DFT results

the aqueous cleavage of the Si-Br bond of Si(SiH3)3-Br (a cluster model of silicon after a halogen's etch) by HF2⁻, no further explicit waters, etchant at 1 mol/L, associative path; ωB97M-V/SMD//B3LYP-D4 (remark: this method missed its lab check; with so few waters the separated reactants lie too high, so the etchant seems too reactive); electronic energy ΔE of the addition intermediate referenced to the free reactants: -82.5 kJ/mol; ΔEel(separated reactants → product complex): -91.9 kJ/mol
cleavage of the W–O bond by H3PO4 in water for the WO2(OH)-OWO2OH cluster model of WO3, 1 M etchant, 3 more waters treated explicitly, bond from the metal to the incoming group forms first; ωB97M-V/SMD//B3LYP-D4 (remark: this method missed its lab check; includes the metal's uptake of water; the metal may hold too few waters; forms with a further bridge, which can be much lower, were left out); electronic energy, with respect to the isolated reactants, of the intermediate with the bond unbroken and a new group other than H2O bound to the metal centre: -138.1 kJ/mol; Eel(TS2, W–O cleavage) − Eel(separated reactants): -89.7 kJ/mol; ΔEel(separated reactants → product complex): -100.9 kJ/mol